First-principles data

tetragonal PbTe3 (space group P4/mmm, no. 123), on the lattice of SnTe3 by r2SCAN meta-GGA => mean NN distance 3.157 Å, mean distance between the lead site and the 6 closest atoms 3.188 Å
trigonal Mg3STe2 (space group P-3m1, no. 164), +2% biaxial strain in the (10-10) plane, other dimensions held by HSE06 hybrid DFT => mean NN distance 2.832 Å, shortest Te–X distance (X in the first shell) 2.940 Å, maximum distance from Te to its first-shell neighbors 2.956 Å
SrPt3Si2 (space group P6/mmm), on the lattice of SrPt3Ga2 by r2SCAN meta-GGA => mean NN distance 2.686 Å, mean distance between the silicon site and the 6 closest atoms 2.569 Å
orthorhombic Co4Ca2B4ON (space group Cmmm, no. 65), +2.4% uniaxial strain along [100], other dimensions held by r2SCAN meta-GGA => mean NN distance 1.836 Å, shortest O–X distance (X in the first shell) 1.572 Å, maximum distance from O to its first-shell neighbors 1.572 Å
trigonal In4N2PSb (space group P3m1, no. 156), on the lattice of In4N2PAs by r2SCAN meta-GGA => mean NN distance 2.304 Å, mean distance between the antimony site and the 4 closest atoms 2.727 Å
trigonal BaSi2 (space group P-3m1), +1.5% biaxial strain in the (10-10) plane, other dimensions held by r2SCAN meta-GGA => mean NN distance 2.747 Å, shortest Ba–X distance (X in the first shell) 3.329 Å, maximum distance from Ba to its first-shell neighbors 3.351 Å
PbCd3Se2S2 (space group C2), +4.5% shear strain between [001] and [010] by DFT (PBEsol) => mean NN distance 2.585 Å, shortest Cd–X distance (X in the first shell) 2.504 Å, maximum distance from Cd to its first-shell neighbors 2.692 Å
IrGe (space group P213), on the lattice of CoGe by r2SCAN meta-GGA => mean NN distance 2.423 Å, mean distance between the iridium site and the 13 closest atoms 2.631 Å
tetragonal Cd3Mg4O7 (space group I4/mmm, no. 139), on the lattice of Mg4Zn3O7 by r2SCAN meta-GGA => mean NN distance 2.008 Å, mean distance between the cadmium site and the 6 closest atoms 2.184 Å
hexagonal NiScGe (space group P63mc, no. 186), on the lattice of ScNiSn by r2SCAN meta-GGA => mean NN distance 2.649 Å, mean distance between the germanium site and the 10 closest atoms 2.858 Å
orthorhombic Cu3TaTi2 (space group Pmmm, no. 47), on the lattice of Ti2TaAl3 by DFT (PBEsol) => mean NN distance 2.778 Å, mean distance between the copper site and the 12 closest atoms 2.826 Å
LiAgGa2Te4 (space group I-4), +3.6% uniaxial strain along [110], other dimensions held by HSE06 hybrid DFT => mean NN distance 2.688 Å, shortest Li–X distance (X in the first shell) 2.792 Å, maximum distance from Li to its first-shell neighbors 2.831 Å
tetragonal Ga2In2BAs5 (space group I-4m2, no. 119), +4.5% uniaxial strain along [110], other dimensions held by r2SCAN meta-GGA => mean NN distance 2.455 Å, shortest In–X distance (X in the first shell) 2.622 Å, maximum distance from In to its first-shell neighbors 2.630 Å
rhombohedral YRbTe2 (space group R3m, no. 160), on the lattice of CsYTe2 by r2SCAN meta-GGA => mean NN distance 3.297 Å, mean distance between the rubidium site and the 6 closest atoms 3.799 Å
trigonal Ti2HfS6 (space group P-31m, no. 162), -1.5% biaxial strain in the (0001) plane, other dimensions held by r²SCAN+D3(BJ) => mean NN distance 2.428 Å, shortest S–X distance (X in the first shell) 2.419 Å, maximum distance from S to its first-shell neighbors 2.501 Å
BeZnGe2As4 (space group I-4), +6.75% shear strain between [100] and [001] by HSE06 hybrid DFT => mean NN distance 2.325 Å, shortest As–X distance (X in the first shell) 2.239 Å, maximum distance from As to its first-shell neighbors 2.477 Å
cubic Ca3MgO4 (space group P-43m, no. 215), on the lattice of MgCd3O4 by r2SCAN meta-GGA => mean NN distance 2.061 Å, mean distance between the calcium site and the 4 closest atoms 2.196 Å
tetragonal IrTaHf2 (space group P4/mmm, no. 123), on the lattice of Hf2TaNi by r2SCAN meta-GGA => mean NN distance 2.838 Å, mean distance between the iridium site and the 8 closest atoms 2.794 Å
cubic Cu2Lu (space group Fd-3m, no. 227), on the lattice of LuIr2 by r2SCAN meta-GGA => mean NN distance 2.790 Å, mean distance between the copper site and the 6 closest atoms 2.639 Å
rhombohedral CoPtO2 (space group R-3m, no. 166), +1.5% shear strain between [1-100] and [11-20] by r2SCAN meta-GGA => mean NN distance 1.918 Å, shortest O–X distance (X in the first shell) 1.890 Å, maximum distance from O to its first-shell neighbors 2.000 Å
Au2InZn3 (space group P-4m2), on the lattice of Au2InAl3 by r2SCAN meta-GGA => mean NN distance 2.647 Å, average distance from the Zn site to the atoms in its nearest-neighbour shell 2.790 Å
trigonal ordered MgSe0.5Te0.5 (space group P3m1, no. 156), +4.5% shear strain between [0001] and [1-100] by r2SCAN meta-GGA => mean NN distance 2.628 Å, shortest Mg–X distance (X in the first shell) 2.573 Å, maximum distance from Mg to its first-shell neighbors 2.804 Å
trigonal CdCa2O3 (space group P-3m1, no. 164), on the lattice of Sr2CdO3 by r2SCAN meta-GGA => mean NN distance 2.496 Å, mean distance between the calcium site and the 6 closest atoms 2.506 Å
Cu3In3SiSe8 (space group P-4), on the lattice of Cu3Ga3SiSe8 by HSE06 hybrid DFT => mean NN distance 2.374 Å, mean distance between the indium site and the 4 closest atoms 2.551 Å
cubic Cu4RhSc (space group F-43m, no. 216), on the lattice of TiRhCu4 by r2SCAN meta-GGA => mean NN distance 2.497 Å, mean distance between the scandium site and the 16 closest atoms 2.806 Å
tetragonal Al3Co (space group P4/mmm, no. 123), on the lattice of TiAl3 by r2SCAN meta-GGA => mean NN distance 2.573 Å, mean distance between the cobalt site and the 12 closest atoms 2.596 Å
tetragonal MoCs2OBr5 (space group I4mm, no. 107), on the lattice of Cs2MoOCl5 by HSE06 hybrid DFT => mean NN distance 2.624 Å, average distance from the Br site to the atoms in its nearest-neighbour shell 2.581 Å
BaNiGe (space group P4/nmm), on the lattice of CaNiGe by r2SCAN meta-GGA => mean NN distance 2.598 Å, mean distance between the barium site and the 10 closest atoms 3.207 Å
monoclinic Zn3Mg3S2Te3Se (space group Cm, no. 8), +2% uniaxial strain along [010], other dimensions held by r2SCAN meta-GGA => mean NN distance 2.512 Å, shortest Mg–X distance (X in the first shell) 2.510 Å, maximum distance from Mg to its first-shell neighbors 2.804 Å
rhombohedral WC2 (space group R-3m, no. 166), on the lattice of WB2 by r2SCAN meta-GGA => mean NN distance 2.018 Å, mean distance between the carbon site and the 3 closest atoms 1.982 Å
rhombohedral Sb2GaP3 (space group R3, no. 146), on the lattice of In2GaP3 by r2SCAN meta-GGA => mean NN distance 2.441 Å, mean distance between the antimony site and the 4 closest atoms 2.667 Å
CrNi2 (space group Immm), on the lattice of MoNi2 by r2SCAN meta-GGA => mean NN distance 2.537 Å, mean distance between the chromium site and the 12 closest atoms 2.569 Å